1. gas-phase dissociative electron attachment e⁻ + ZrCl4(SMe2) → ZrCl4⁻ + Me2S: ωB97M-V//ωB97X-D3(BJ) (remark: not checked against measurements) thermochemical threshold E$_{th}$(0 K) -0.92 eV
2. densified amorphous SiO2, one N2 molecule, at one cell's lowest site, centred 2.47 Å from the nearest atom of the undisturbed glass, closest contact N to O 2.67 Å, at rest: r²SCAN+rVV10 (remark: the glass is a bond-switching model) net Bader charge on the molecule -0.03 e, bond length of the molecule 1.112 Å, largest shift in position of a host atom 0.24 Å, strain energy of the glass network 0.12 eV